First-principles data

formula & symmetry & theory & volume [Å³/atom] \\
\hline
CsCuVO$_{4}$ & #33 & r2SCAN+U & 18.0 \\
Tl$_{6}$Ti$_{2}$O$_{6}$S & #11 & r2SCAN+rVV10 & 21.4 \\
SrY2Te8Se2 & P-4m2 & vdW-DF3-opt2 & 30.2 \\
Tl2Sn2S3 & C2/c & r2SCAN+rVV10 & 27.3 \\